First-principles data

- VTi<sub>2</sub>HfO<sub>8</sub> (space group No. 6), under uniaxial strain of +0.8% in the [100] direction: LDA magnetic moment 0.08 μ_B/atom
- SnSi<sub>2</sub>O<sub>6</sub> (space group No. 21): LDA effective mass of electrons 0.63 mₑ
- wurtzite CdSe (space group P63mc): PBEsol crystallographic density D<sub>x</sub> 5.611 g/cm³, mean nearest-neighbor separation 2.638 Å, cell length a 4.312 Å, cell length c 7.036 Å, average distance from the Se site to its 4 nearest neighbors 2.640 Å; vs lab value: density = 5.66 g/cm³, a = 4.3, c = 7.002 Å (wurtzite)
- In<sub>2</sub>ScYN<sub>4</sub> (space group No. 8): optB88-vdW effective mass of electrons 0.13 mₑ
- Al<sub>10</sub>MoNi (space group No. 149), (0001) in-plane biaxial strain of -1.5%: PBE cell length a 4.803 Å, cell length c 9.063 Å, crystallographic density D<sub>x</sub> 3.893 g/cm³, mean nearest-neighbor separation 2.749 Å, shortest center-to-vertex distance in the Ni coordination polyhedron 2.749 Å, maximum first-shell bond length around nickel 2.773 Å
- ordered Na<sub>0.5</sub>Li<sub>0.5</sub>Ta<sub>0.5</sub>Nb<sub>0.5</sub>O<sub>3</sub> (space group No. 146): SevenNet-l3i5+D3(BJ) (machine-learned potential) enthalpy of formation -2.59 eV/atom
- Hf<sub>2</sub>ZrPb<sub>3</sub>O<sub>9</sub> (space group No. 123): SevenNet-0 (machine-learned potential) (remark: without LO-TO splitting) top zone-centre optical mode 741 cm^-1
- ordered In<sub>0.25</sub>Ga<sub>0.5</sub>Al<sub>0.25</sub>Sb (space group No. 160), +3% biaxial strain in (0001), no Poisson relaxation: r²SCAN E<sub>strain</sub> 19.51 meV/atom, mean in-plane stress σ<sub>∥</sub> (positive = tensile) 3.223 GPa